According to PBEsol+DMFT, Co3Ga (I4/mmm) has a largest persistent d-electron local moment in the paramagnet of 0.859 μB, a maximum instantaneous local moment of a d shell of 1.606 μB and a ratio of the quasiparticle effective mass to the band mass of 2.146.